aluminum arsenide AlAs, I-for-As substitution (I_As) by DFT-HSE06 => d_min(I–Al), q = +2 2.82 Å, off-centre displacement of the I atom at charge +2 0.02 Å, d_min(I–Al), q = +1 2.77 Å, off-centre displacement of the I atom at charge +1 0.14 Å, d_min(I–Al), q = 0 2.77 Å, off-centre displacement of the I atom at charge 0 0.12 Å